DFT results

transition-state theory on optB88-vdW//r2SCAN+rVV10 run on bare Mo(110), MoCl5 adsorbed on a full inhibitor layer of CF3COOH (bound by CF3COOH → C2OF3* + O* + ½ H2; 3.9 per nm²), 1.54 nm² cell, gas at 10 Pa (remark: not checked against measurements; with estimated vibrations) finished: base-10 logarithm of the equilibrium fractional coverage of the intact adsorbate at 400 °C, without reactions = -7.7